Calculated properties

Formula	Symmetry	System	Theory	Remark	Result
diamond cubic Si	Fd-3m	Sn on Si's site next to Te on Si's site, in its lowest form at each charge	r²SCAN	-	relaxation volume in charge state +1 with the Fermi level at the valence band maximum 23.9 Å^3; charge-state +1 relaxation volume, Fermi level pinned to the conduction band edge 21.1 Å^3; formation energy shift per percent of tensile biaxial (001) strain, q = +1, at E_F = E_V -183 meV/%; rate of change of the formation energy with uniaxial-stress tensile strain along [110], q = +1, Fermi energy at the valence band edge, lowest value over orientations -103 meV/%; max. dE_f/dε over orientations (uniaxial stress ∥ [110], tensile ε > 0, q = +1, E_F = E_VBM) -69 meV/%
aluminum nitride	-	magnesium–calcium complex (Mg_{Al}–Ca_{Al}), lowest-energy structure taken separately for each charge	HSE06	the spin is unsure; not checked against measurements	Ω_rel at q = 0 16.9 Å^3; slope of the defect formation energy versus biaxial strain in the (001) plane (tensile positive) for charge state 0 -389 meV/%; strain derivative of the defect formation energy for uniaxial stress along [100] (tensile strain positive), charge state 0, minimum over defect orientations -142 meV/%; highest slope of formation energy vs. tensile strain among defect orientations, uniaxial stress along [100], charge 0 -136 meV/%
cassiterite (stannic oxide)	-	substitutional nickel on the tin site, lowest-energy structure taken separately for each charge	HSE06	not checked against measurements	relaxation volume in charge state -2 with the Fermi level at the valence band maximum 1.3 Å^3; charge-state -2 relaxation volume, Fermi level pinned to the conduction band edge -16.4 Å^3
MoSi2	I4/mmm	F trapped at a vacancy of Mo, F next to 1 Si	r²SCAN	rough, from a coarse k-mesh	relaxation volume 3.4 Å^3
tantalum mononitride	P-62m	V_N–P complex, phosphorus with 5 Ta and 2 N in its coordination shell	r²SCAN	rough, from a coarse k-mesh	relaxation volume 11.6 Å^3
gallium(III) phosphide	-	nitrogen–cadmium complex (N_{P}–Cd_{Ga}), lowest-energy structure taken separately for each charge	r²SCAN	not checked against measurements	relaxation volume in charge state -1 with the Fermi level at the valence band maximum -12.4 Å^3; charge-state -1 relaxation volume, Fermi level pinned to the conduction band edge -9.3 Å^3; formation energy shift per percent of tensile biaxial (001) strain, q = -1, at E_F = E_V 78 meV/%; rate of change of the formation energy with uniaxial-stress tensile strain along [110], q = -1, Fermi energy at the valence band edge, lowest value over orientations 29 meV/%; max. dE_f/dε over orientations (uniaxial stress ∥ [110], tensile ε > 0, q = -1, E_F = E_VBM) 48 meV/%
cubic diamond (carbon)	-	sulfur-vacancy complex (V_{C}–S_{C}), in the lowest-energy configuration along its migration path	r²SCAN	this method missed its lab check	Ω_rel at q = 0 1.4 Å^3
gallium(III) nitride	-	gallium–arsenic complex (Ga_{i}–As_{N}), lowest-energy structure taken separately for each charge	DD-r2SCAN	not checked against measurements	relaxation volume in charge state +1 with the Fermi level at the valence band maximum 37.1 Å^3; charge-state +1 relaxation volume, Fermi level pinned to the conduction band edge 43.2 Å^3; formation energy shift per percent of tensile biaxial (001) strain, q = +1, at E_F = E_V -803 meV/%; rate of change of the formation energy with uniaxial-stress tensile strain along [100], q = +1, Fermi energy at the valence band edge, lowest value over orientations -317 meV/%; max. dE_f/dε over orientations (uniaxial stress ∥ [100], tensile ε > 0, q = +1, E_F = E_VBM) -176 meV/%
zinc(II) oxide	-	sulfur–sodium complex (S_{O}–Na_{Zn}), lowest-energy structure taken separately for each charge	HSE06	not checked against measurements	relaxation volume in charge state +1 with the Fermi level at the valence band maximum 18.9 Å^3; charge-state +1 relaxation volume, Fermi level pinned to the conduction band edge 21.5 Å^3; formation energy shift per percent of tensile biaxial (001) strain, q = +1, at E_F = E_V -144 meV/%; rate of change of the formation energy with uniaxial-stress tensile strain along [100], q = +1, Fermi energy at the valence band edge, lowest value over orientations -88 meV/%; max. dE_f/dε over orientations (uniaxial stress ∥ [100], tensile ε > 0, q = +1, E_F = E_VBM) 28 meV/%
monoclinic hafnia	-	vacancy–lanthanum complex (V_{O}–La_{Hf}), lowest-energy structure taken separately for each charge	DD-r2SCAN	not checked against measurements	relaxation volume in charge state +1 with the Fermi level at the valence band maximum 7.1 Å^3; charge-state +1 relaxation volume, Fermi level pinned to the conduction band edge 8.3 Å^3; formation energy shift per percent of tensile biaxial (001) strain, q = +1, at E_F = E_V -137 meV/%; strain derivative of the defect formation energy under uniaxial tension along [100], charge state +1, Fermi level at the VBM 4 meV/%
trinickel aluminide	Pm-3m	phosphorus interstitial, ground-state configuration, P adjacent to 6 Ni	r²SCAN	run without spin, though r2SCAN would give the crystal moments; rough, from a coarse k-mesh	relaxation volume 19.4 Å^3
hafnon (hafnium orthosilicate)	-	phosphorus–nitrogen complex (P_{Si}–N_{O}), lowest-energy structure taken separately for each charge	HSE06	not checked against measurements	relaxation volume in charge state -2 with the Fermi level at the valence band maximum 8.4 Å^3; charge-state -2 relaxation volume, Fermi level pinned to the conduction band edge 0.5 Å^3; formation energy shift per percent of tensile biaxial (001) strain, q = -2, at E_F = E_V -49 meV/%; rate of change of the formation energy with uniaxial-stress tensile strain along [100], q = -2, Fermi energy at the valence band edge, lowest value over orientations -25 meV/%; max. dE_f/dε over orientations (uniaxial stress ∥ [100], tensile ε > 0, q = -2, E_F = E_VBM) -22 meV/%